| Crystal | Space group | Case | Method | Perpendicular strain ε_⊥ along the (110) normal [%] |
|---|---|---|---|---|
| Ba2RuNbO6 | P4/mmm | +1.5% biaxial strain in the (110) plane | DFT (PBEsol) | -1.074 |
| tetragonal Ba2ZrSnO6 | P4/mmm | +2.4% biaxial strain in the (110) plane | DFT (PBEsol) | -1.282 |
| tetragonal InLiO | P4/mmm | +4.5% biaxial strain in the (110) plane | DFT (PBEsol) | -4.727 |
| TiTaRu2 | P4/mmm | +1% biaxial strain in the (110) plane | DFT (PBEsol) | -1.048 |
| tetragonal In2Al5As7 | I-4m2 | +1.5% biaxial strain in the (110) plane | DFT (PBEsol) | -1.575 |
| TiVO4 | I-4m2 | -3% biaxial strain in the (110) plane | DFT (PBE) | 3.144 |
| LuNi2B2C | I4/mmm | -1% biaxial strain in the (110) plane | DFT (PBE) | 0.655 |
| tetragonal HfZrTi2O8 | P-4m2 | -1.6% biaxial strain in the (110) plane | DFT (PBEsol) | 1.906 |
| Ba2TiSnO6 | P4/mmm | +2% biaxial strain in the (110) plane | DFT (r2SCAN) | -1.276 |
| tetragonal Sr3Ru2SnO9 | P4/mmm | -1% biaxial strain in the (110) plane | DFT (PBE) | 0.764 |
| CuAu-ordered GaAlN2 | P-4m2 | -1% biaxial strain in the (110) plane | DFT (PBE) | 1.016 |
| HfO2 | P42/nmc | -3% biaxial strain in the (110) plane | DFT (PBE) | 1.170 |
| tetragonal TiNiCu2Al8 | P422 | +2.4% biaxial strain in the (110) plane | DFT (PBEsol) | -2.394 |
| tetragonal NbZrSi2O8 | I-4m2 | +3% biaxial strain in the (110) plane | DFT (PBEsol) | -3.897 |
| tetragonal HfWTi2O8 | P-4m2 | +2% biaxial strain in the (110) plane | DFT (PBE) | -2.042 |
| tetragonal Re2MoO9 | P4/mmm | +3% biaxial strain in the (110) plane | DFT (LDA) | -2.380 |